Computed values

D022 ZrAl3, neutral Zr vacancy (V_Zr), 36-atom cell, Al-rich by MACE-MPA-0 (machine-learned potential) → formation energy 1.1 eV
Cu3In2GaSe6 in P-4m2, tetragonal, neutral In vacancy (V_In), 24-atom cell, from the pure elements by GGA-PBEsol → formation energy 2.8 eV
Ga3AlO6 in Cm, monoclinic, neutral O vacancy (V_O) (site 6 of 6), 30-atom cell, from the pure elements by MACE-MPA-0 (machine-learned potential) → formation energy 5.8 eV
InAlN2 in P3m1, trigonal, neutral N self-interstitial (N_i), 36-atom cell, from the pure elements by GGA-PBEsol → formation energy 2.8 eV